Computed values

According to DFT-PBEsol, Sc3N2S [Immm, No. 71] has a formation energy of -1.94 eV/atom.
According to SevenNet-0 (machine-learned potential), SnGe [P-3m1, No. 164] ((0001) in-plane biaxial strain of -0.8%) has a volume of 29.9 Å³/atom.
According to DFT-PBEsol, Sr4AuGa [P4/mmm, No. 123] has an elastic constant C33 of 27.95 GPa, an elastic constant C44 of 11.53 GPa, a Drude plasma energy (mean over directions) of 3.430 eV, a Drude plasma energy (in the basal plane) of 3.507 eV, a Drude plasma energy (along c) of 3.272 eV and a resistivity times mean free path, ρλ (mean over directions) of 19.49 10⁻¹⁶ Ω m².
According to DFT-r2SCAN, Al2NP [Pmn21, No. 31] (remark: doubtful) has a hole mass (harmonic mean over directions) of 0.411 m_e.
According to HSE03, Ti2TaPd3Ge3 [Amm2, No. 38] has a density of states within about 0.2 eV of the Fermi level of 0.373 states/eV per atom.
According to DFT-HSE06, PtNi2Co3 [P4/mmm, No. 123] (constrained to the PtNi2Al3 lattice) has a calculated band gap of 0.00 eV.
At the r2SCAN+SOC level, CrMo3Ru2 [R-3m, No. 166] ((11-20) in-plane biaxial strain of +2.4%) shows a volume of 15.0 Å³/atom.
At the DFT-r2SCAN level, palmierite-type Ba3Nb2O8 [R-3m] (remark: doubtful: two programs disagree under PBEsol) shows a shortest distance from Ba to its first shell of neighbours of 2.571 Å.
According to DFT-r2SCAN, AgCuIn2Se3S [P1, No. 1] has a mean distance from S to its 4 nearest neighbours of 2.454 Å.
At the DFT-r2SCAN level, CdZn3Se3Te [Pmm2, No. 25] shows a formation energy of -0.74 eV/atom.
At the PET-MAD-S 1.6 (machine-learned potential) level, RbBa2TlI6 [R3, No. 146] shows a lowest optical phonon at the zone centre (negative if imaginary) of 19.46 cm⁻¹.
At the DFT-PBEsol level, Sr2AsI [R-3m, No. 166] shows a mean electronic relative permittivity of 6.228 and a long-wavelength refractive index (mean over directions) of 2.496.
At the DFT-HSE06 level, Cs2Li4AsSb [Pmm2, No. 25] shows a lowest optical phonon at the zone centre (negative if imaginary) of 29.66 cm⁻¹.
At the WC level, ScCuIn [F-43m, No. 216] shows a density of states within about 0.2 eV of the Fermi level of 1.159 states/eV per atom and a mean Fermi velocity of 2.735 10⁵ m/s.
At the N12 level, TiPt2Ni [I-4m2, No. 119] shows a calculated band gap of 0.00 eV.
According to DFT-r2SCAN, V8Au [I4/mmm] (+2% biaxial strain in the (001) plane, other dimensions held) (remark: without LO-TO splitting) has a highest zone-center phonon frequency of 323 cm-1.